With revTPSS, we obtain for the TiSnS4 (110) surface (space group Imma, No. 74) (10.0 Å film) an electron affinity of 5.28 eV.